First-principles data

| Crystal | System | Theory | Remark | Passivation reaction energy ΔE_r (products minus reactants, Br2 molecules as the atom reservoir, E_F at mid-gap of Ge) [eV] | HBr passivation energy E_pass with 1/2 H2 evolved (E_F = E_v + E_g/2 of Ge, exothermic if negative) [eV] |
|---|---|---|---|---|---|
| germanium dangling bond back-bonded to three O atoms with an Br atom added, near the interface of GeO2 on germanium(001) | at a depth of 3.6 Å in amorphous GeO2 from interface 2 | DFT-r2SCAN | one site in one model; a nearby site is lower; a lower state of another sort isn't counted; the site was built around H, so may be tight; a lower structure may be missing; not checked against measurements | -1.61 | -1.08 |